Simulation summary

* ZnWF6 (space group R-3), neutral W vacancy, 32-atom cell: PBEsol density of electronic states g(E) within roughly 0.4 eV on either side of the Fermi level 0.625 states/eV per atom
* TiRhAs (space group Pnma): PBEsol (remark: doubtful: the average over energy may be far from the value at the Fermi level itself, and can even change the other way) density of electronic states g(E) within roughly 0.4 eV on either side of the Fermi level 0.467 states/eV per atom
* A15 AlV3, Ge-for-Al substitution (Ge_Al), 12.5% Ge-doped: r2SCAN+rVV10 density of electronic states g(E) within roughly 0.4 eV on either side of the Fermi level 1.387 states/eV per atom
* TiHf4C5 (space group I4/m): optPBE-vdW density of electronic states g(E) within roughly 0.4 eV on either side of the Fermi level 0.141 states/eV per atom
* AlTa2C MAX phase (space group P6_3/mmc), Zr-for-Ta substitution (Zr_Ta), 25% Zr-doped: SCAN density of electronic states g(E) within roughly 0.4 eV on either side of the Fermi level 0.314 states/eV per atom
* YMg5Ca2 (space group I4/mmm): HSE06 density of electronic states g(E) within roughly 0.4 eV on either side of the Fermi level 0.571 states/eV per atom
* Pt4Pd5Ge4 (space group I4/m): r2SCAN density of electronic states g(E) within roughly 0.4 eV on either side of the Fermi level 0.317 states/eV per atom
* corundum-type V2O3 (space group R-3c), Ag substituting for V, 1 in 16: r2SCAN+rVV10 density of electronic states g(E) within roughly 0.4 eV on either side of the Fermi level 0.417 states/eV per atom, spin polarization around the Fermi energy 99.33 %, M_tot per cell 28 μ_B, maximum site-projected spin moment 1.686 μ_B
* InCoRhHf (space group I-4m2), Fe-for-Co substitution (Fe_Co), site fraction 1/8: PBEsol density of electronic states g(E) within roughly 0.4 eV on either side of the Fermi level 0.540 states/eV per atom, spin polarization around the Fermi energy -2.91 %, M_tot per cell 0.197 μ_B, maximum site-projected spin moment 1.165 μ_B
* TiTaNb2Co12 (space group R3m), neutral Ti-on-Co antisite (next to 8 Co, 3 Nb and 1 Ti), 48-atom cell: SG4 density of electronic states g(E) within roughly 0.4 eV on either side of the Fermi level 1.129 states/eV per atom
* Nb3Mo3CuAl (space group R3), Au substituting for Cu, 1 in 4: HSE06 density of electronic states g(E) within roughly 0.4 eV on either side of the Fermi level 0.768 states/eV per atom
* CuScMg2 (space group P4mm), Zn-for-Mg substitution (Zn_Mg) (4-fold site), 25% Zn-doped: HSE06 density of electronic states g(E) within roughly 0.4 eV on either side of the Fermi level 0.418 states/eV per atom
* Ga3AuPd2Mg3 (space group P-62m), neutral antisite Mg on the Pd sublattice (Mg_Pd), supercell size: 27 atoms: r2SCAN+SOC (remark: doubtful) density of electronic states g(E) within roughly 0.4 eV on either side of the Fermi level 0.282 states/eV per atom
* Al2Zn3Si3N8 (space group Pm), C-for-N substitution (C_N) (site 7 of 8), 6.25% C-doped: PBEsol density of electronic states g(E) within roughly 0.4 eV on either side of the Fermi level 0.093 states/eV per atom
* NiCrN2 (space group I-42d): AM05 density of electronic states g(E) within roughly 0.4 eV on either side of the Fermi level 0.651 states/eV per atom, spin polarization around the Fermi energy 10.93 %, maximum site-projected spin moment 0.531 μ_B
* IrRhSrGe2 (space group I-4m2): rSCAN density of electronic states g(E) within roughly 0.4 eV on either side of the Fermi level 0.289 states/eV per atom